{"compound": "WHf2SiO8", "space_group": "P3m1", "method": "optB88-vdW", "density of electronic states g(E) within roughly 0.4 eV on either side of the Fermi level [states/eV per atom]": 0.364}
{"compound": "O4 Ru1 Sr2", "space_group": "Fmmm", "method": "WC", "density of electronic states g(E) within roughly 0.4 eV on either side of the Fermi level [states/eV per atom]": 0.478}
{"compound": "Mo1 Nb2 S8 W1", "space_group": "Pmm2", "system": "+3% biaxial strain in the (010) plane", "method": "LDA", "density of electronic states g(E) within roughly 0.4 eV on either side of the Fermi level [states/eV per atom]": 0.399}
{"compound": "B1 In1 N2", "space_group": "R3", "method": "RPBE+D3", "density of electronic states g(E) within roughly 0.4 eV on either side of the Fermi level [states/eV per atom]": 0.055}
{"compound": "Ge6 Ta3 V7", "space_group": "P-62m", "method": "SCAN", "density of electronic states g(E) within roughly 0.4 eV on either side of the Fermi level [states/eV per atom]": 0.619}
{"compound": "O3 P1 V1", "space_group": "R3m", "method": "PBEsol", "remark": "not the ground state; doubtful", "density of electronic states g(E) within roughly 0.4 eV on either side of the Fermi level [states/eV per atom]": 0.656}
{"compound": "Pt3 Se8 V1", "space_group": "P2/m", "method": "LDA", "density of electronic states g(E) within roughly 0.4 eV on either side of the Fermi level [states/eV per atom]": 0.437, "spin polarisation near the Fermi level [%]": 44.33, "maximum local spin moment [μB]": 1.344}
{"compound": "Nb3 S7 Se1 W1", "space_group": "P3m1", "system": "+1% biaxial strain in the (0001) plane, other dimensions held", "method": "optB88-vdW", "remark": "doubtful", "density of electronic states g(E) within roughly 0.4 eV on either side of the Fermi level [states/eV per atom]": 0.541}
{"compound": "TaTi2Si3C6", "space_group": "P3m1", "method": "PBE", "remark": "doubtful: the average over energy may be far from the value at the Fermi level itself, and can even change the other way", "density of electronic states g(E) within roughly 0.4 eV on either side of the Fermi level [states/eV per atom]": 0.179}
{"compound": "C8 Nb7 Ta1", "space_group": "P2/m", "system": "+2% biaxial strain in the (001) plane, other dimensions held", "method": "PBEsol", "density of electronic states g(E) within roughly 0.4 eV on either side of the Fermi level [states/eV per atom]": 0.372, "E(ε) − E(0) [meV atom⁻¹]": 19.79, "direction-averaged in-plane stress σ_ip (positive for tension) [GPa]": 14.01}
{"compound": "Mo3 W1", "space_group": "C2/m", "system": "R-3m order", "method": "TPSS", "density of electronic states g(E) within roughly 0.4 eV on either side of the Fermi level [states/eV per atom]": 0.600}
{"compound": "Fe1 Nb1 O2 Se2", "space_group": "P2/m", "system": "no spin", "method": "PBEsol", "remark": "doubtful", "density of electronic states g(E) within roughly 0.4 eV on either side of the Fermi level [states/eV per atom]": 0.699}
{"compound": "Cu5 Pd4 Sn3", "space_group": "P3m1", "system": "on the lattice of Ni4Cu5Sn3", "method": "LDA", "density of electronic states g(E) within roughly 0.4 eV on either side of the Fermi level [states/eV per atom]": 0.296}
{"compound": "Pd2Ni3", "space_group": "Immm", "system": "no spin", "method": "LDA", "remark": "doubtful", "density of electronic states g(E) within roughly 0.4 eV on either side of the Fermi level [states/eV per atom]": 1.937}
{"compound": "Cr1 O2", "space_group": "Pbcn", "method": "PBEsol", "density of electronic states g(E) within roughly 0.4 eV on either side of the Fermi level [states/eV per atom]": 0.444, "spin polarisation near the Fermi level [%]": 97.95, "maximum local spin moment [μB]": 1.720, "ΔE relative to the rutile structure [meV atom⁻¹]": 27.78}
{"compound": "Al10 Ti1 W1", "space_group": "P312", "method": "PBE", "remark": "doubtful", "density of electronic states g(E) within roughly 0.4 eV on either side of the Fermi level [states/eV per atom]": 0.476}